Calculated properties

## VFe4AlSi2 [R3m], R3m order with 50% unlike pairs
vdW-DF2 results
remark: doubtful: it includes the strain energy of another functional's geometry
energy relative to the R-3m ordering with 100% unlike pairs: 29.96 meV per atom

## rhombohedral AlMo4W2Ti [R-3m, #166], R-3m-type order, 50% pairs of dissimilar atoms
optB88-vdW results
remark: doubtful: it includes the strain energy of another functional's geometry
energy relative to the R-3m ordering with 100% unlike pairs: 28.84 meV per atom